First-principles data

Compound  Space group  System  Functional  Remark  Formation enthalpy [eV]
FrLiPo  P4/nmm  neutral H interstitial, 24-atom cell, from the pure elements  optB86b-vdW  doubtful: it includes the strain energy of another functional's geometry  1.76
Ti4WC4N  R-3m  neutral W vacancy, 40-atom cell, from the pure elements  r²SCAN  -  3.72
Sc3Pt2Au  P4/mmm  neutral missing Sc atom (VSc) (8-fold site), 24-atom cell, from the pure elements  r²SCAN  doubtful  2.85
NaBaHgBi  F-43m  neutral Na-on-Hg antisite, 32-atom cell, from the pure elements  r²SCAN  -  0.75
AgAl7  R-3m  neutral Al self-interstitial (Al_i), 32-atom cell, Ag-rich  GGA-PBEsol  doubtful  3.37
Sn4PtS9Se  P3m1  neutral Sn on the S site (SnS) (site 5 of 9), 45-atom cell, from the pure elements  r2SCAN+D3(BJ)  -  2.35
Mg4RhPd2Ag  R-3m  neutral Ag on the Pd site (AgPd), 32-atom cell, from the pure elements  r²SCAN  -  1.10
ScIn2S4  Imma  neutral Sc self-interstitial (Sc_i), 28-atom cell, from the pure elements  optB88-vdW  doubtful: it includes the strain energy of another functional's geometry  -2.97
TaNbRu4Co2  P4/mmm  neutral Ta vacancy, 32-atom cell, from the pure elements  r²SCAN  doubtful  4.71
MoIr5Al4  P4/mmm  neutral Ir vacancy (site 3 of 3), 40-atom cell, from the pure elements  OFR2  doubtful: it includes the strain energy of another functional's geometry  1.46
ordered Ge0.0625Si0.9375  Pmm2  neutral Si self-interstitial (Si_i), 32-atom cell, Si-rich  r2SCAN-L  doubtful: it includes the strain energy of another functional's geometry  4.42
tin sesquiselenide  Cc  neutral missing Sn atom (VSn) (4-fold site), 30-atom cell, Se-rich  r2SCAN+SOC  doubtful: it includes the strain energy of another functional's geometry  0.66